Simulation summary

HgMoO₄ (C2/c) | PBEsol | harmonic mean of the directional hole effective masses: 1.324 m₀
C₂H₄O₂SSe (Pc), uniaxial strain ∥ [010]: -3% | HSE06+D3 (remark: doubtful) | harmonic mean of the directional hole effective masses: 1.638 m₀
AgBi₃O₆ (P2/m), fixed CuBi₃O₆ cell | r2SCAN (remark: doubtful) | harmonic mean of the directional hole effective masses: 3.807 m₀
C₅H₃BrN₂O₂ (P1), P = 4 GPa | r2SCAN+D3(BJ) (remark: doubtful) | harmonic mean of the directional hole effective masses: 2.006 m₀
CaSn₂Se₃ (Immm) | PBEsol | harmonic mean of the directional hole effective masses: 0.122 m₀
Cd₂Mn₂SSe₃ (P1), ε = +2.4% along [001], all other strain components zero | TPSS | harmonic mean of the directional hole effective masses: 0.628 m₀ | max. atomic spin moment ms: 4.329 Bohr magnetons
CaAl₂S₄ (I422) | TASK (remark: doubtful) | harmonic mean of the directional hole effective masses: 1.139 m₀
SnPbMg₂Se₂Te₂ (P3m1), (0001) biaxial strain, ε∥ = -3%, ε⊥ = 0 | WC | harmonic mean of the directional hole effective masses: 0.562 m₀ | strain energy: 15.22 meV atom⁻¹ | average in-plane stress (σxx + σyy)/2 (tensile > 0): -2.764 GPa
ScY₂AlGaN₅ (Cm) | PBEsol | harmonic mean of the directional hole effective masses: 1.911 m₀ | Voigt–Reuss–Hill shear modulus: 43.63 GPa | modulus of elasticity (Hill average): 118.4 GPa | ν_VRH: 0.357 | longitudinal sound speed in the polycrystalline material: 6.463 km/s
AlGeTaO6 (P42nm) | r2SCAN | harmonic mean of the directional hole effective masses: 1.623 m₀ | Voigt–Reuss–Hill shear modulus: 140.3 GPa | modulus of elasticity (Hill average): 353.7 GPa | elastic stiffness constant C11: 336.0 GPa | elastic stiffness constant C12: 199.6 GPa
Hf2Sn3S2Se8 (P3m1) | r2SCAN+D3(BJ) | harmonic mean of the directional hole effective masses: 0.304 m₀
Mg₂Cu₄SiGeS₆Se₂ (Cm), P = 10 GPa | LAK | harmonic mean of the directional hole effective masses: 0.639 m₀
Fr₄CuBr₃ (Cmmm) | PBEsol | harmonic mean of the directional hole effective masses: 1.406 m₀ | Voigt–Reuss–Hill shear modulus: 4.92 GPa | modulus of elasticity (Hill average): 12.83 GPa | median optical transition energy: 6.778 eV | ν_VRH: 0.302
ReO3-type WO₃, P = 5 GPa | PBEsol (remark: doubtful) | harmonic mean of the directional hole effective masses: 1.675 m₀
Al₇P₆Sb (Cm), P = 1 GPa | r2SCAN | harmonic mean of the directional hole effective masses: 0.356 m₀
ordered SnS₁.₅Se₀.₅ (P3m1) | r2SCAN+rVV10 | harmonic mean of the directional hole effective masses: 0.508 m₀